Calculated properties

When ScNi2Si3 (I4/mmm, tetragonal) is calculated with r²SCAN, the resistivity times mean free path along worst axis is 37.0 ×10⁻¹⁶ Ω m² and the spin polarisation of current is 19 %. When CsScGeCl6 (P312) is calculated with r²SCAN+rVV10, the nearest neighbours (Sc–Cl) is 2.49 Å, the nearest neighbours (Ge–Cl) is 2.65 Å and the nearest neighbours (Cs–Cl) is 3.43 Å.